According to DFT-HSE06, barium zinc fluoride [Cmc2₁] has a calculated electronic band gap of 7.16 eV.